Calculated properties

At the HISS level, P on Si's site with added H near the interface of SiO2 on the polar faces of 4H-SiC (3.2 Å into the 4H-SiC from interface 1, the Si face, (0001), of 4H-SiC against SiO2) (remark: one site in one model; the passivant doesn't stay bonded at the defect; the same calculation in HSE06 missed its lab check) shows a transition level above valence band of 4H-SiC (+2/0) of 1.69 eV.